DFT results

With HSE, we obtain for monoclinic KCd2InTeSe3 (Cm, monoclinic) a volume per atom of 33.1 Å3/atom.
With r²SCAN, we obtain for trigonal InGaPSb (P3m1, trigonal) (sheared by +4.5% between the [0001] and [1-100] axes) (remark: without LO-TO splitting) a top zone-centre optical mode of 329 cm⁻¹.
With r2SCAN+SOC, we obtain for tetragonal MgHgZn2Se4 (P-4m2, tetragonal) (biaxially strained by -3% in the (001) plane) a ΔE vs. the undeformed cell of 9.051 meV per atom and an average in-plane normal stress (+ tensile, − compressive) of -1.982 GPa.
With r2SCAN+D3(BJ), we obtain for trigonal Hf4ZrS9Te (P3m1, trigonal) (ε_[11-20] = +3%, uniaxial) a cell length a of 3.678 Å, a length of lattice vector c of 29.73 Å, a calculated density of 5.726 g/cm³, a mean nearest-neighbor separation of 2.559 Å, a shortest Te–neighbor distance in the first coordination shell of 2.852 Å and a d_max from Te to its first coordination shell of 2.882 Å.
Calculations on rhombohedral MgZn2Sc2O6 (R3m, rhombohedral) (cell parameters taken from MgZn2In2O6) with GGA-PBEsol (remark: without LO-TO splitting) yield a top zone-centre optical mode of 615 cm⁻¹.
With PBEsol+D3, we obtain for Ca2CdZn3Te6 (P3m1) an average electron effective mass of 0.13 m₀.
Calculations on rhombohedral CaReF6 (R-3, rhombohedral) (biaxially strained by -1% in the (11-20) plane) with DFT-LDA yield a maximum spin magnetic moment on a single atom of 2.438 μ_B.
With r²SCAN, we obtain for orthorhombic InAl3P3As (Pmm2, orthorhombic) (under 1.5 GPa pressure) (remark: without LO-TO splitting) a top zone-centre optical mode of 457 cm⁻¹.
Calculations on tetragonal Au2AgZn (P4/mmm, tetragonal) (under 4 GPa pressure) with r²SCAN (remark: without LO-TO splitting) yield a top zone-centre optical mode of 182 cm⁻¹.
Calculations on Cd3ZnSe3Te (Pm) (-1.6% biaxial strain in the (010) plane) with Stillinger-Weber (force field) yield a wavenumber of the lowest-lying optical phonon at the Brillouin zone centre (negative if imaginary) of 69.11 cm⁻¹.
With BEEF-vdW, we obtain for LaFeC (P4/nmm) a density of states N(E) averaged over approximately EF ± 0.4 eV of 1.063 states/eV per atom.
With r2SCAN+SOC, we obtain for Nb3W5 (I-4m2) a density of states N(E) averaged over approximately EF ± 0.2 eV of 0.431 states/eV per atom.
Calculations on orthorhombic Ca2ZnSi (Amm2, orthorhombic) with r²SCAN yield a calculated band gap of 0.00 eV.
With r²SCAN, we obtain for Ca2LaTaO6 (R-3) an average electron effective mass of 0.78 m₀.
With GGA-PBEsol, we obtain for tetragonal BaCdGa3 (I-4m2, tetragonal) a volume per atom of 22.9 Å3/atom.
Calculations on orthorhombic ScAuO3 (Cmmm, orthorhombic) with r²SCAN yield a volume per atom of 12.9 Å3/atom.
With r²SCAN, we obtain for EuGe2-type BaSi2 (sheared by +1.8% between the [0001] and [1-100] axes) a room-temperature resistivity of 32.5 μΩ-cm.
With r2SCAN+D3(BJ)-ATM, we obtain for cubic ZrRhAs (F-43m, cubic) a mean clamped-ion dielectric constant of 15.30, a directionally averaged long-wavelength refractive index of 3.912 and a double refraction (ne − no) of 0.000.
With PET-OMAD-S (machine-learned potential), we obtain for monoclinic GaAl3PAs3 (Pm, monoclinic) an elastic-constant Debye temperature TD of 369.9 K.
With WC, we obtain for Hf3Fe2Ni (P4/mmm) a density of states N(E) averaged over approximately EF ± 0.2 eV of 0.780 states/eV per atom.
With HISS+SOC, we obtain for trigonal TiMo3Si2C6 (P3m1, trigonal) (ε_[0001] = +0.75%, uniaxial) a density of states N(E) averaged over approximately EF ± 0.4 eV of 0.277 states/eV per atom, a ΔE vs. the undeformed cell of 0.802 meV per atom and a uniaxial tensile stress (negative in compression) of 2.691 GPa.
With HSE06+D3(BJ), we obtain for trigonal VPtS2Se2 (P3m1, trigonal) (remark: doubtful: it includes the strain energy of another functional's geometry) an E_form of -0.67 eV atom⁻¹.
Calculations on hexagonal LaGaO3 (P6_3/mmc, hexagonal) with r²SCAN (remark: without LO-TO splitting) yield a top zone-centre optical mode of 760 cm⁻¹.
Calculations on trigonal Ca2Ag3 (P-3m1, trigonal) with GGA-PBEsol yield a wavenumber of the lowest-lying optical phonon at the Brillouin zone centre (negative if imaginary) of 67.05 cm⁻¹.
With r2SCAN+D3(BJ), we obtain for Ga4Se3S (P63mc) (+1.2% biaxial strain in the (0001) plane) a wavenumber of the lowest-lying optical phonon at the Brillouin zone centre (negative if imaginary) of 12.81 cm⁻¹.
Calculations on In2GaAlP4 (P3m1) (at 2 GPa) with r²SCAN (remark: without LO-TO splitting) yield a top zone-centre optical mode of 452 cm⁻¹.
With HSE, we obtain for cubic Li2TiF6 (Fm-3m, cubic) a calculated band gap of 7.21 eV.
Calculations on tetragonal Ti4Pt4GeSi3 (I-42m, tetragonal) with PET-OMAD-S (machine-learned potential) (remark: without LO-TO splitting) yield a top zone-centre optical mode of 368 cm⁻¹.
Calculations on monoclinic MgTiSiO5 (Cc, monoclinic) with HSE06+BSE yield a binding energy Eb of the lowest-energy direct exciton of 1.198 eV, an E_opt (first bright exciton) of 3.568 eV and a refractive index at 589 nm including excitonic effects of 2.129.
Calculations on tetragonal Ta3Cr (P4/mmm, tetragonal) (biaxially strained by -1% in the (100) plane) with HSE yield a calculated band gap of 0.00 eV.
Calculations on tetragonal InGa2AlSb4 (P-42m, tetragonal) (biaxially strained by -1% in the (001) plane) with HSE (remark: without LO-TO splitting) yield a top zone-centre optical mode of 319 cm⁻¹.
With HSE, we obtain for Cs2SrMgBi2 (P-4m2) a wavenumber of the lowest-lying optical phonon at the Brillouin zone centre (negative if imaginary) of 38.90 cm⁻¹.